First-principles data

PBEsol gives SrZrO3 in its perovskite form ((001) film at -1% biaxial strain, space group P21/m, pseudocubic axes a ≤ b, single domain at 0 K and fixed strain) (remark: not checked against measurements) a lowest principal static dielectric constant of 30.1, an intermediate principal value of the static permittivity tensor of 35.7 and a largest principal zero-frequency dielectric constant of 40.6.

rev-vdW-DF2 predicts that an adatom of Ti on free-standing monolayer 1T-PtS2 has a most stable charge state for EF at midgap of 0.00 e.

PBEsol on r2SCAN geometries predicts that the (111) extrinsic stacking fault in cubic aluminum nitride (AlN) (F-43m, no. 216) (remark: not checked against measurements) has a fault energy per unit area of -154 mJ/m².

HSE06 gives a nearest-neighbor Sb_{Si}–Cl_{i} pair in silicon (Si) (net spin 1 μB at charge +1 and 0 μB at charge 0, in a metastable form at charge +1) (remark: it has rearranged away from the named sites; one charge is never the lowest (negative U); the pair isn't bound at some charges; such barriers missed their lab check, and real ones can be far lower) an activation barrier for capture of an electron at charge +1, Marcus model of 0.48 eV and a Marcus barrier for valence-band hole capture by the 0 charge state of 0.14 eV.

ωB97M-V/SMD//B3LYP-D4 gives the aqueous cleavage of the Si-N bond of Si(OH)3-N(SiH3)2 (a cluster model of silicon nitride) by HF with acetic acid (3 further explicit waters, etchant at 1 mol/L, its parts already together, associative path) (remark: this method missed its lab check; the change with temperature is unreliable; ωB97M-V's Si-N barriers are far below those from measured etch rates) a largest free energy barrier at 80 °C measured from the reactants or any preceding minimum of 76.1 kJ/mol and a log10(k_Eyring/s⁻¹) per bond at 80 °C with 1 mol/L pre-associated etchant of 1.6.

LAK on r2SCAN geometries predicts that an O atom (bonded to 2 In and 2 Zn; 3.04 Å from the defect) at an O vacancy (charge 0; the missing O was bonded to 3 In and 1 Zn; nearest metals Zn at 1.5 Å, In at 2.0 Å, In at 2.4 Å, In at 2.7 Å and In at 3.4 Å) in amorphous In-Ga-Zn oxide (In:Ga:Zn = 3:1:2) (remark: such values missed their lab check; a learned potential made the glass; includes a lasting rearrangement of the glass) has a ¹⁷O QCC (C_Q) of 2.80 MHz.

PBE0-D3(BJ) gives the gas-phase reaction Si(CH3)3(N(C(CH3)(NCH(CH3)2))(CH(CH3)2)) → CH3CH(CH3)NC(CH3)NC(CH3)CH3 + SiH(CH3)3 (remark: the same calculation in ωB97M-V missed its lab check on main-group barriers) an enthalpy of activation at 298 K for a single step of 225.1 kJ/mol and an activation entropy at 298 K and 1 bar (one step) of -7 J/(mol K).

PBEsol on r2SCAN+rVV10 geometries gives a proton bound to O at the 180° domain wall on (100) in polar orthorhombic (Pca21) Hf0.5Zr0.5O2 (with the tetragonal pattern kept and the polar layers in register, cations ordered in planes that alternate along c, charge +1, defect at (0.25, 0.75, 0.25) of the non-polar parent's cell, 3-fold O site, one defect per 51 Å² of wall) (remark: not checked against measurements; the fixed cell favours places midway through a step; uncorrected for its images' field, which can attract the wall) a defect binding energy at the domain wall, where positive values favor binding of 0.062 eV.

r2SCAN ΔSCF on r2SCAN+rVV10 geometries gives a Hf atom (in Cl3Hf; bonded to 3 Cl, and to 3 O of the surface) of the adsorbed product of the step O-H* + HfCl4 → O-HfCl3* + HCl on amorphous Al2O3 with 7.2 OH groups/nm² (coverage 0.90 per nm²) (remark: its lab check passed, but had no case like this; one small patch, and a learned potential made the glass; the surface is metastable, as it has a lower form; its calibration, in a metal, may not carry over; the product may have lower forms; less sure for a transition metal in a compound) a Hf 4f7/2 BE (vs. E_vac of the adsorbate-free surface, one-point calibration to experiment) of 22.21 eV.

HSE06 predicts that a Si_{i} center in 2H-tungsten diselenide (with the pure elements as reservoirs) (remark: a lower state may be missing; not checked against measurements) has a midgap formation energy of 4.20 eV, a stable charge state q at midgap EF of 0.00 e, a formation energy in the +2 charge state with the Fermi level at the valence band maximum of 2.81 eV, a formation energy in the 0 charge state with the Fermi level at the valence band maximum of 4.20 eV and a formation energy in the -2 charge state with the Fermi level at the valence band maximum of 5.91 eV.

HSE06 ΔSCF on r2SCAN+rVV10 geometries gives a C atom (in C10H24MoN3; bonded to 3 H and C; 3.7 Å above the adsorbate-free surface's top heavy atom; one of 3 alike) of the adsorbed product of the step O-H* + Mo(NtBu)2(NMe2)2 → O-Mo(NtBu)2(NMe2)* + HNMe2 on hydroxyl-covered monoclinic HfO2(-111) with OH densities of 2.3 nm⁻² (terminal) and 2.3 nm⁻² (bridging) (coverage 0.76 per nm²) (remark: its lab check passed, but had no case like this; the product may have lower forms) a C 1s BE (vs. E_vac of the adsorbate-free surface, one-point calibration to experiment) of 290.23 eV.

PBE0-D3(BJ)//ωB97X-D3(BJ) predicts that the gas-phase dissociative ionization e⁻ + MoCpF → MoF + Cp⁺ + 2 e⁻ (remark: not checked against measurements) has a thermochemical threshold Eth(0 K) of 12.16 eV.

r2SCAN (VASP) predicts that the P vacancy at the coherent twin boundary on (111) in InP (F-43m) (a rotation twin, charge +1) (remark: not checked against measurements; uncertain by about 0.005 eV from the potential step across the fault) has a dopant segregation energy at the site closest to the fault plane, taken from the side of the polar fault with the lower dopant energy, negative values meaning segregation is favored of -0.020 eV.

LAK on r2SCAN geometries predicts that an O atom (neighbours Zn at 1.90 Å (which has 4 O), In at 2.15 Å (5 O), In at 2.16 Å (6 O); 5.32 Å from the defect) at an O vacancy holding one H (charge 0; as H on metal; the missing O was bonded to 1 In and 2 Ga; nearest metals Ga at 1.9 Å, Ga at 1.9 Å, Zn at 3.0 Å, Ga at 3.1 Å and Ga at 3.2 Å) in amorphous mixed oxide of indium, gallium and zinc in the atomic proportions 1:2:1 (remark: not checked against measurements; a learned potential made the glass; this form is never the stable one in HSE06) has a contact hyperfine parameter for O-17 of -72.2 MHz, a smallest-magnitude principal value of the ¹⁷O hyperfine tensor of -62.8 MHz, an oxygen-17 principal hyperfine parameter A of intermediate magnitude of -62.9 MHz and a ¹⁷O hyperfine coupling Azz (largest-magnitude principal value) of -90.9 MHz.

B2GP-PLYP-D3(BJ)//ωB97X-D3(BJ) gives ion-pair dissociation of gaseous SeBr into Se⁺ and Br⁻ by electron impact (remark: not checked against measurements) a thermochemical threshold Eth(0 K) of 8.64 eV.

PBEsol on HSE06 geometries gives a Mg_{In} center in cubic indium oxide (charge 0, spin 1/2, on the In site with 6 O at a mean 2.19 Å, about C2 symmetry, nucleus: O with 1 Mg at 2.09 Å and 3 In at 2.22 to 2.49 Å, with the most spin, mean of 2 alike) (remark: a lower, rearranged state exists) a Fermi contact hyperfine coupling a_iso of ¹⁷O of -32.9 MHz, an anisotropic part b of the ¹⁷O hyperfine interaction (A∥ = a_iso + 2b) of -61.3 MHz, a CQ(¹⁷O) of -5.96 MHz and a local spin population from Voronoi analysis of 0.407 electrons.

optB88-vdW//r2SCAN+rVV10 gives SiH2I2 adsorbed on amorphous Si3N4 with 4.3 NH2 and 4.3 NH per nm² (1.16 nm² cell) (remark: not checked against measurements; one patch of a glass that a learned potential made; the adsorbed molecule has a nearly broken bond; the slab has a lower form) a molecular adsorption energy (negative if bound) of -1.05 eV.

scalar-relativistic r2SCAN predicts that an isolated neutral Pd–Tl atom pair (lowest electronic state found, spin-unrestricted) has a ⟨S^2⟩ at 0.9 Å separation of 0.75, a ⟨S^2⟩ at 1 Å separation of 3.76, a ⟨S^2⟩ at 1.1 Å separation of 3.76, a ⟨S^2⟩ at 1.2 Å separation of 3.76, a ⟨S^2⟩ at 1.3 Å separation of 0.76 and a ⟨S^2⟩ at 1.4 Å separation of 0.78.

r2SCAN+rVV10//rev-vdW-DF2 gives CCHC(C)O* + O* -> CCC(C)O* + OH* on Mo (321) (remark: not checked against measurements) a ΔE_rxn (species adsorbed separately) of 0.79 eV.

PBE0-D3(BJ)//ωB97X-D3(BJ) predicts that the reactant complex of the gas-phase abstraction Ir(MeCp)(cod) + H → Ir(cyclo[C(CH2)CHCHCHCH])(cod) + H2 (doublet; cod: 1,5-cyclooctadiene) (remark: not checked against measurements) has an enthalpy change from the free reactants at 298 K of -0.8 kJ/mol.

RPBE predicts that S→Al substitution (S in place of Al) at the Σ3 (112)[1-10] symmetric tilt GB in CsCl-structure IrAl (one solute atom per 0.88 nm²) (remark: not checked against measurements) has a Rice-Wang ΔW_sep per solute, most favorable free-surface site on either side of the fracture (< 0 embrittling) of -2.23 eV.

r2SCAN predicts that an O atom (bonded to 1 In and 2 Ga; 3.78 Å from the defect) at an O vacancy holding two H (charge 0; as two H on metals; the missing O was bonded to 3 In; nearest metals In at 2.0 Å, In at 2.2 Å, In at 2.3 Å, Ga at 3.0 Å and Zn at 3.1 Å) in amorphous mixed oxide of indium, gallium and zinc in the atomic proportions 4:2:3 (remark: such values missed their lab check; a learned potential made the glass) has a ¹⁷O QCC (C_Q) of 5.11 MHz and an electric field gradient asymmetry parameter of 0.34.

r2SCAN gives a Zn atom (bonded to 5 O; to 4 O without the defect; 3.44 Å from the defect) at interstitial H (charge +1; as a hydroxyl; nearest metals Ga at 2.4 Å, Zn at 2.6 Å, Ga at 2.6 Å, Ga at 3.1 Å and Zn at 3.1 Å) in amorphous InGaZnO4 (remark: not checked against measurements; a learned potential made the glass; without the cell's charged background, about 0.2 eV higher per unit of positive charge; with the core hole its sign may differ) an initial-state contribution to the Zn 1s binding energy shift from the average over Zn atoms in the defect-free film of 0.25 eV and an initial-state contribution to the Zn 1s binding energy shift, referenced to the same atom with no defect present of -0.19 eV.

ωB97M-V/SMD//B3LYP-D4 predicts that Ge–O scission in Ge(OH)3-OH by HF(aq) (3 further explicit waters, etchant at 1 mol/L, associative path) (remark: this method missed its lab check) has a largest free energy barrier at 25 °C measured from the reactants or any preceding minimum of 38.7 kJ/mol, a log10 of the Eyring rate constant per bond (s⁻¹) at 25 °C and 1 M etchant of 6.0 and a decimal logarithm of the second-order Eyring rate coefficient per bond in dm³ mol⁻¹ s⁻¹ at 25 °C and infinite dilution of 6.0.

r2SCAN predicts that an O atom (neighbours Ga at 1.85 Å (which has 4 O), Ga at 1.86 Å (3 O), In at 2.14 Å (5 O); 3.01 Å from the defect) at an O vacancy (charge +1; the missing O was bonded to 1 In and 2 Ga; nearest metals Ga at 2.1 Å, Ga at 2.5 Å, In at 2.6 Å, In at 3.3 Å and Ga at 3.3 Å) in amorphous In-Ga-O with In:Ga = 2:1 (remark: a learned potential made the glass; it may ionize in a larger cell; this form is never the stable one in HSE06) has an integrated s spin density within the atom's PAW sphere of 0.008 electrons and a np↑ − np↓ within the atomic PAW sphere of 0.027 electrons.

CCSD(T)//ωB97X-D3(BJ) predicts that dissociative ionization of gaseous CH3CF3 by electron impact to give CF3 + CH3⁺ + 2 e⁻ (parent molecule: 1,1,1-trifluoroethane) has a thermochemical threshold Eth(0 K) of 14.18 eV.

HSE06 on r2SCAN+rVV10 geometries gives vacancy-compensated Ga-doped Pca2₁ Hf0.5Zr0.5O2, Ga on 6.25% of cation sites and vacancies on 1.56% of O sites (stress-free, one quasi-random Hf15Zr15Ga2O63 cell, uniform polarization reversal with oxygen crossing the cation planes, through Pbcm) a computed bandgap (at the transition state) of 4.9 eV.

ωB97M-V//ωB97X-D3(BJ) gives gaseous TiCp(OMe)2 (name: (cyclopentadienyl)dimethoxotitanium) (remark: not checked against measurements) an IE_v of 6.70 eV and an AIE of 6.51 eV.

PBEsol on r2SCAN+rVV10 geometries gives perovskite CaTiO3 with 2 Y for Ca and 1 Ca vacancy in 8 formula units (lowest arrangement found, stress-free, space group Pm, pseudocubic axes a ≤ b ≤ c) (remark: not checked against measurements) an average Born effective charge of Y along the a axis of 3.91 e, a mean Y BEC along b of 3.65 e, an avg. Y Born effective charge (BEC, cc component) of 3.90 e, an average Born effective charge of Ca along the a axis of 2.39 e, a mean Ca BEC along b of 2.43 e and an avg. Ca Born effective charge (BEC, cc component) of 2.50 e.

scalar-relativistic PBE0 gives an isolated neutral K–Nb atom pair (lowest electronic state found, spin-unrestricted) (remark: unlike r2SCAN's) a Nα − Nβ at R = 0.3 Å of 4, a Nα − Nβ at R = 0.6 Å of 0.00 and a Nα − Nβ at R = 2 Å of 4.

r2SCAN+rVV10//rev-vdW-DF2 predicts that C2H4/Al3Ti(110) (Al-terminated) (remark: the same calculation in rev-vdW-DF2 missed its lab check on binding energies) has a harmonic Gibbs free energy of adsorption at 10 Pa and 200 °C of 0.69 eV, a harmonic Gibbs free energy of adsorption at 10 Pa and 300 °C of 0.95 eV and a harmonic Gibbs free energy of adsorption at 10 Pa and 400 °C of 1.20 eV.

DD-PBE0 on r2SCAN geometries predicts that one excess Mg atom in hydrogenated a-SiN at 20 at.% H (charge +2, Fermi level at mid-gap, mean over cells' lowest sites) (remark: not checked against measurements; the glass is a bond-switching model; the guest binds to a flaw of the glass in some cells) has a dissolution energy with respect to a free Mg atom of -1.61 eV.